## a-Ti2Y2O7 on top of Si
r2SCAN meta-GGA results
remark: a learned potential made the glass; this method failed its lab check
insulator density: 4.333 g/cm³
insulator's optical permittivity: 4.188